DFT results

[optB88-vdW] siderite (FeCO3) (space group R-3c): calculated least direct gap = 0.31 eV
[revPBE+D3] LaP12Ru4 (space group Im-3): magnetic moment = 0.0 μB per atom